Calculated properties

Q: What does AM05 give for orthorhombic Pb₂ZnSSe₂ (Imm2)?
A: The GH is 15.85 GPa, the Young's modulus (Voigt–Reuss–Hill average) is 40.82 GPa, the isotropic Poisson ratio (VRH) is 0.287, the polycrystalline longitudinal elastic wave velocity vl is 2.776 km s⁻¹ and the transverse sound velocity vt of the polycrystalline aggregate is 1.517 km s⁻¹.

Task: estimate the DFT-PBEsol result for CdSnCl6 (R-3).
Answer: GH 14.34 GPa, Young's modulus (Voigt–Reuss–Hill average) 36.06 GPa, elastic stiffness coefficient c11 38.38 GPa, elastic stiffness coefficient c12 10.84 GPa and elastic stiffness coefficient c13 19.50 GPa

Q: What does SevenNet-0+D3(BJ) (machine-learned potential) give for monoclinic CdSbO₂Cl (P2₁/m)?
A: The GH is 16.42 GPa, the Young's modulus (Voigt–Reuss–Hill average) is 44.84 GPa, the isotropic Poisson ratio (VRH) is 0.365, the polycrystalline longitudinal elastic wave velocity vl is 3.749 km s⁻¹, the transverse sound velocity vt of the polycrystalline aggregate is 1.727 km s⁻¹ and the Debye temperature from elastic constants is 220.3 K.

Q: What does PET-OMat-S (machine-learned potential) give for cubic NiRh₃Al₈ (Pm-3m)?
A: The GH is 25.11 GPa, the Young's modulus (Voigt–Reuss–Hill average) is 70.46 GPa, the elastic stiffness coefficient c11 is 151.8 GPa, the elastic stiffness coefficient c12 is 106.1 GPa, the elastic stiffness coefficient c44 is 26.74 GPa and the isotropic Poisson ratio (VRH) is 0.403.